Computed values

K2MoCl2F4 in C2/m; r2SCAN+U; total magnetic moment per atom: 0.2 μB per atom
LaSc2Zn6 in P6/mmm; DFT (r2SCAN); total magnetic moment per atom: 0.1 μB per atom
Ti3Co2Ga3 in P-62m; DFT (r2SCAN); total magnetic moment per atom: 0.0 μB per atom
LiLa4RhO8 in Cmmm; DFT (r2SCAN); total magnetic moment per atom: 0.0 μB per atom
Cu2Br13 in P-1; r2SCAN+rVV10; total magnetic moment per atom: 0.0 μB per atom
InWO4 in Cmmm; r2SCAN+U; total magnetic moment per atom: 0.2 μB per atom
Ba4Sn3VO12 in I4/mmm; r2SCAN+U; total magnetic moment per atom: 0.1 μB per atom
ZnNiPdF6 in P-31c; r2SCAN+U; total magnetic moment per atom: 0.0 μB per atom